aqueous species Au(H₂O)₄³⁺, square-planar coordination, spin singlet by ωB97M-V/SMD//B3LYP-D4 with 12 explicit outer waters → mean total outer-water charge ⟨Q_IAO⟩ 1.12 e